DFT results

PBEsol gives a two-dimensional structure of S$_{2}$Zr (remark: without LO-TO splitting) a top zone-centre optical mode of 342 cm^-1.